{"formula": "free pair of neutral silicon and iodine atoms", "case": "lowest of the calculated electronic states", "xc": "scalar-relativistic r2SCAN", "E(next) − E(lowest) for the electron configurations found at R = 0.25 Å [eV]": 0.71, "E(next) − E(lowest) for the electron configurations found at R = 0.3 Å [eV]": 0.64, "E(next) − E(lowest) for the electron configurations found at R = 0.35 Å [eV]": 0.16, "E(next) − E(lowest) for the electron configurations found at R = 0.5 Å [eV]": 0.36, "E(next) − E(lowest) for the electron configurations found at R = 0.6 Å [eV]": 0.01, "E(next) − E(lowest) for the electron configurations found at R = 0.8 Å [eV]": 0.56}
{"formula": "an isolated pair of neutral Sc and Au atoms", "case": "lowest electronic state found", "xc": "scalar-relativistic r2SCAN", "E(next) − E(lowest) for the electron configurations found at R = 0.3 Å [eV]": 0.11, "E(next) − E(lowest) for the electron configurations found at R = 0.35 Å [eV]": 0.99, "E(next) − E(lowest) for the electron configurations found at R = 0.45 Å [eV]": 0.19, "E(next) − E(lowest) for the electron configurations found at R = 0.5 Å [eV]": 0.54, "E(next) − E(lowest) for the electron configurations found at R = 0.6 Å [eV]": 0.26, "E(next) − E(lowest) for the electron configurations found at R = 0.7 Å [eV]": 0.98}